Fe3Ni4 [Immm], (110) surface, 10.1 Å film; DFT-PBEsol; net magnetization: 1.51 μB per atom